{"compound": "monoclinic KGeF3", "space_group": "P21/m", "method": "PBEsol", "lattice constant a [Å]": 4.591, "lattice constant b [Å]": 5.588, "lattice constant c [Å]": 7.235}
{"compound": "GdMnSb2O8", "space_group": "P2", "method": "HSE06", "remark": "doubtful", "calculated band gap [eV]": 2.1}
{"compound": "phi-Al10Mn3", "method": "LDA", "remark": "doubtful: it includes the strain energy of another functional's geometry", "energy of formation [eV/atom]": -0.3}
{"compound": "Na4Zn2TiSnS2Se6", "space_group": "Cm", "method": "PBEsol", "mean electron mass [m_e]": 0.25}
{"compound": "β-NaN3", "system": "O_N defect (4-fold site), substitution level 1/39", "method": "HSE06", "net spin moment of the cell [μB]": 1, "largest spin moment on one atom [μB]": 0.250}
{"compound": "Ni2GaP", "space_group": "P21/c", "method": "r2SCAN", "energy of formation [eV/atom]": -0.5}
{"compound": "ferroelectric NbLiO3", "system": "K_Li defect, substitution level 1/8", "method": "SCAN+rVV10", "calculated widest gap near the Fermi level [eV]": 3.660, "calculated gap between filled and empty levels [eV]": 3.660, "experiment": "undoped NbLiO3 (R3c): optical gap 3.8 eV (single crystal, approximate, absorption edge at 330 nm)"}
{"compound": "cubic Mn4VZr", "space_group": "F-43m", "method": "r2SCAN+rVV10", "remark": "doubtful", "density of states within about 0.4 eV of the Fermi level [states/eV per atom]": 0.795, "spin polarisation near the Fermi level [%]": 17.84, "largest spin moment on one atom [μB]": 2.421}
{"compound": "Ta2Te3", "system": "neutral Te vacancy (site 3 of 3) in a sheet, 30-atom cell, Ta-rich", "method": "r2SCAN+SOC", "remark": "doubtful: it includes the strain energy of another functional's geometry", "defect formation energy [eV]": 2.2}
{"compound": "monoclinic ordered GaSe0.5S0.5", "space_group": "Cm", "system": "2D sheet, N = 2 layers", "method": "TASK", "remark": "doubtful", "ionization energy [eV]": 5.8}
{"compound": "monoclinic CoNb3Sb", "space_group": "P21/m", "method": "PET-OMat-S (machine-learned potential)", "bulk modulus [GPa]": 146}
{"compound": "CaScSe2", "space_group": "P4/mmm", "system": "Na substituting for Ca, 1 in 8", "method": "r2SCAN+SOC", "density of states within about 0.4 eV of the Fermi level [states/eV per atom]": 0.420}
{"compound": "hexagonal Rh6BaGe4", "space_group": "P-6m2", "system": "Rh_Ge (q = 0) defect (9-fold site), relative to the pure elements, supercell of 33 atoms", "method": "HSE06", "remark": "doubtful: it includes the strain energy of another functional's geometry", "defect formation energy [eV]": 4.8}
{"compound": "hexagonal CuYSi(11-20) surface", "space_group": "P-6m2", "system": "film 12.2 angstroms in thickness", "method": "r2SCAN+SOC", "work function [eV]": 4.0}
{"compound": "Ga3N2As", "space_group": "P63mc", "system": "neutral Ga vacancy (next to 3 N), 48-atom cell", "method": "r2SCAN", "remark": "doubtful", "net spin moment of the cell [μB]": 0.333, "largest spin moment on one atom [μB]": 0.037}
{"compound": "trigonal CoRuSrO6", "space_group": "P312", "system": "Sr_i (q = 0) defect, relative to the pure elements, supercell of 27 atoms", "method": "TM", "remark": "doubtful: it includes the strain energy of another functional's geometry", "defect formation energy [eV]": -4.0}